crystal	symmetry	method	result
Y6PdAg5	Cmmm	r²SCAN	states at the Fermi level per eV per atom of its element (Y 4d) 0.76; states at the Fermi level per eV per atom of its element (Pd 4d) 0.16; states at the Fermi level per eV per atom of its element (Ag 4d) 0.059
LiCr5Te8	F-43m	r2SCAN+rVV10	states at the Fermi level per eV per atom of its element (Cr 3d) 0.20; states at the Fermi level per eV per atom of its element (Te 5s) 0.006; states at the Fermi level per eV per atom of its element (Te 5p) 0.18
Sc4Ag3Ga	R-3m	r²SCAN	states at the Fermi level per eV per atom of its element (Sc 3d) 0.98; states at the Fermi level per eV per atom of its element (Ag 4d) 0.076; states at the Fermi level per eV per atom of its element (Ga 4s) 0.015; states at the Fermi level per eV per atom of its element (Ga 4p) 0.38
Y2Ni4Ga3	Cmce	r²SCAN	states at the Fermi level per eV per atom of its element (Y 4d) 0.56; states at the Fermi level per eV per atom of its element (Ni 3d) 0.51; states at the Fermi level per eV per atom of its element (Ga 4s) 0.043; states at the Fermi level per eV per atom of its element (Ga 4p) 0.38
tetragonal Rh4IrGa5	P4/mmm	r²SCAN	states at the Fermi level per eV per atom of its element (Rh 4d) 0.42; states at the Fermi level per eV per atom of its element (Ir 5d) 0.33; states at the Fermi level per eV per atom of its element (Ga 4s) 0.056; states at the Fermi level per eV per atom of its element (Ga 4p) 0.14
tetragonal ScTi3Sb2	I4mm	r²SCAN	states at the Fermi level per eV per atom of its element (Sc 3d) 0.50; states at the Fermi level per eV per atom of its element (Ti 3d) 0.89; states at the Fermi level per eV per atom of its element (Sb 5s) 0.003; states at the Fermi level per eV per atom of its element (Sb 5p) 0.057
hexagonal Sc6Sn2Sb	P-62m	r²SCAN	states at the Fermi level per eV per atom of its element (Sc 3d) 0.95; states at the Fermi level per eV per atom of its element (Sn 5s) 0.004; states at the Fermi level per eV per atom of its element (Sn 5p) 0.16; states at the Fermi level per eV per atom of its element (Sb 5s) 0.017; states at the Fermi level per eV per atom of its element (Sb 5p) 0.077
monoclinic ScHf5N6	C2/m	r²SCAN	states at the Fermi level per eV per atom of its element (Sc 3d) 0.36; states at the Fermi level per eV per atom of its element (Hf 5d) 0.46; states at the Fermi level per eV per atom of its element (N 2p) 0.092
hexagonal YPtSn	P-62m	r²SCAN	states at the Fermi level per eV per atom of its element (Y 4d) 0.37; states at the Fermi level per eV per atom of its element (Pt 5d) 0.14; states at the Fermi level per eV per atom of its element (Sn 5s) 0.026; states at the Fermi level per eV per atom of its element (Sn 5p) 0.17
tetragonal HfPt5As	P4/mmm	r²SCAN	states at the Fermi level per eV per atom of its element (Hf 5d) 0.17; states at the Fermi level per eV per atom of its element (Pt 5d) 0.29; states at the Fermi level per eV per atom of its element (As 4s) 0.095; states at the Fermi level per eV per atom of its element (As 4p) 0.34
tetragonal Y5BS4	I4/m	r²SCAN	states at the Fermi level per eV per atom of its element (Y 4d) 0.43; states at the Fermi level per eV per atom of its element (B 2p) 0.18; states at the Fermi level per eV per atom of its element (S 3p) 0.052
monoclinic Zr2Pd4Au3	C2/m	r²SCAN	states at the Fermi level per eV per atom of its element (Zr 4d) 0.78; states at the Fermi level per eV per atom of its element (Pd 4d) 0.17; states at the Fermi level per eV per atom of its element (Au 5d) 0.074